At the transition-state theory on ωB97M-V//r²SCAN+rVV10 with a CCSD(T) cluster correction level, the reaction O-BCl2* + H2O → O-BCl(OH)* + HCl (co-reactant's ligand exchange; following O-H* + BCl3 → O-BCl2* + HCl; the grafted B is bonded to one O of the surface) on α-cristobalite SiO$_2$(101) with 4.9 single Si-OH groups per nm² (periodic surface cell, 1.63 nm²) (remark: r2SCAN+rVV10 missed its lab check on barriers) shows a log rate (base 10, s⁻¹ per free site) with the gas at 1 Torr as the initial state, at 100 °C of 4.4, a log rate (base 10, s⁻¹ per free site) with the gas at 1 Torr as the initial state, at 200 °C of 3.5, a log rate (base 10, s⁻¹ per free site) with the gas at 1 Torr as the initial state, at 300 °C of 3.0, a log rate (base 10, s⁻¹ per free site) with the gas at 1 Torr as the initial state, at 400 °C of 2.6, a log10[k(100 °C)/s⁻¹], starting from the adsorbed state of 5.3 and a log10[k(200 °C)/s⁻¹], starting from the adsorbed state of 6.8.

According to transition-state theory on ωB97M-V//r²SCAN+rVV10 with a CCSD(T) cluster correction, the reaction SiCl2(g) + Cl* → SiCl3* (insertion in a surface bond) at a surface Si atom on Cl/Si(001)-(2×1) with one subsurface Ge atom under the active site (periodic surface cell, 2.36 nm²) (remark: not checked against measurements) has a log rate (base 10, s⁻¹ per free site) with the gas at 1 Torr as the initial state, at 400 °C of -1.3, a log rate (base 10, s⁻¹ per free site) with the gas at 1 Torr as the initial state, at 600 °C of -0.7, a log rate (base 10, s⁻¹ per free site) with the gas at 1 Torr as the initial state, at 800 °C of -0.2, a log rate (base 10, s⁻¹ per free site) with the gas at 1 Torr as the initial state, at 1000 °C of 0.1, a log10[k(400 °C)/s⁻¹], starting from the adsorbed state of 7.5 and a log10[k(600 °C)/s⁻¹], starting from the adsorbed state of 8.4.

According to transition-state theory on rev-vdW-DF2//r²SCAN+rVV10, the reaction GeH4(g) + Cl* → H* + GeH3Cl(g) (exchange with a surface group; the two bonds swap partners) at a surface Si atom on Cl-covered Si(111) (1.15 nm² cell) (remark: not checked against measurements) has a log rate (base 10, s⁻¹ per free site) with the gas at 1 Torr as the initial state, at 400 °C of -12.3, a log rate (base 10, s⁻¹ per free site) with the gas at 1 Torr as the initial state, at 600 °C of -8.9, a log rate (base 10, s⁻¹ per free site) with the gas at 1 Torr as the initial state, at 800 °C of -6.7 and a log rate (base 10, s⁻¹ per free site) with the gas at 1 Torr as the initial state, at 1000 °C of -5.2.

According to transition-state theory on HSE06-D3(BJ)//r²SCAN+rVV10, the reaction C2H4(g) → C2H4* (addition to dangling bonds; one C atom bonds to each site) at an atom of a step's edge and the lower terrace's nearest (bare C and bare Si) on stepped (0001) surface of 4H-SiC (bilayer step height), all other surface sites capped by H (periodic surface cell, 2.62 nm²) (remark: r2SCAN+rVV10 missed its lab check on barriers) has a log rate (base 10, s⁻¹ per free site) with the gas at 1 Torr as the initial state, at 1100 °C of 3.6, a log rate (base 10, s⁻¹ per free site) with the gas at 1 Torr as the initial state, at 1350 °C of 3.6 and a log rate (base 10, s⁻¹ per free site) with the gas at 1 Torr as the initial state, at 1600 °C of 3.6.

At the transition-state theory on HSE06-D3(BJ)//r²SCAN+rVV10 level, the etch step (*N)2(*NH)ZrF + H2O(g) → (*N)2ZrF(OH)···*NH2 (H2O adding across the Zr-N back bond (to *NH); Zr in place of the reacting Si atom; the site also has a dative bond to *NH) on β-Si3N4(0001) with 6.0 NH2 and 6.0 NH per nm² (1.50 nm² cell) (remark: r2SCAN+rVV10 missed its lab check on barriers) shows a log10 of the rate of passage through the TS in s⁻¹ per free site from the gas-phase reactant at 1 Torr and 25 °C of 4.8, a log10 of the rate of passage through the TS in s⁻¹ per free site from the gas-phase reactant at 1 Torr and 250 °C of 3.3, a log10 of the rate of passage through the TS in s⁻¹ per free site from the gas-phase reactant at 1 Torr and 600 °C of 2.6, a log base 10 of the per-second reaction rate constant of the adsorbed species at 25 °C of 6.4, a log base 10 of the per-second reaction rate constant of the adsorbed species at 250 °C of 9.3 and a log base 10 of the per-second reaction rate constant of the adsorbed species at 600 °C of 10.8.

According to transition-state theory on RPBE//r²SCAN+rVV10, the reaction GaCl3(g) + H* → GaCl2* + HCl(g) (exchange with a surface group; the two bonds swap partners) at a surface Ge atom on Ge(001) surface with a 2×1 surface unit cell and H termination (periodic surface cell, 2.56 nm²) (remark: not checked against measurements; a lower path may exist) has a log rate (base 10, s⁻¹ per free site) with the gas at 1 Torr as the initial state, at 300 °C of -7.9, a log rate (base 10, s⁻¹ per free site) with the gas at 1 Torr as the initial state, at 400 °C of -6.4 and a log rate (base 10, s⁻¹ per free site) with the gas at 1 Torr as the initial state, at 500 °C of -5.2.

At the transition-state theory on HSE06-D3(BJ)//r²SCAN+rVV10 level, the ligand transfer F* + SiCl2(CH3)2 → Cl* + SiFCl(CH3)2, which hands Cl to a top Zn atom (originally bonded to 5 F) on ZnF$_2$ (110) (1.65 nm^2 surface supercell) (remark: r2SCAN+rVV10 missed its lab check on barriers) shows a lg(r/s⁻¹) per free surface site at 150 °C, starting from the gas at a pressure of 1 Torr of 1.4, a lg(r/s⁻¹) per free surface site at 250 °C, starting from the gas at a pressure of 1 Torr of 1.2, a lg(r/s⁻¹) per free surface site at 350 °C, starting from the gas at a pressure of 1 Torr of 1.0, a log10 of the kinetic constant in s⁻¹ for the adsorbed molecule passing over the barrier at 150 °C of 1.6, a log10 of the kinetic constant in s⁻¹ for the adsorbed molecule passing over the barrier at 250 °C of 3.6 and a log10 of the kinetic constant in s⁻¹ for the adsorbed molecule passing over the barrier at 350 °C of 4.9.

According to transition-state theory on HSE06-D3(BJ)//r²SCAN+rVV10, the ligand transfer F* + CCl4 → Cl* + CFCl3, which hands Cl to a top Al atom (originally bonded to 3 O and 3 F) on fluorinated α-Al$_2$O$_3$ (0001) surface with an F coverage of 15.3 nm⁻² (1.37 nm^2 surface supercell) (remark: r2SCAN+rVV10 missed its lab check on barriers; a lower path may exist; a surface atom is also pulled from its site; the products lie above the transition state) has a lg(r/s⁻¹) per free surface site at 150 °C, starting from the gas at a pressure of 1 Torr of -28.9, a lg(r/s⁻¹) per free surface site at 250 °C, starting from the gas at a pressure of 1 Torr of -22.7, a lg(r/s⁻¹) per free surface site at 350 °C, starting from the gas at a pressure of 1 Torr of -18.6, a log10 of the kinetic constant in s⁻¹ for the adsorbed molecule passing over the barrier at 150 °C of -22.1, a log10 of the kinetic constant in s⁻¹ for the adsorbed molecule passing over the barrier at 250 °C of -15.3 and a log10 of the kinetic constant in s⁻¹ for the adsorbed molecule passing over the barrier at 350 °C of -10.7.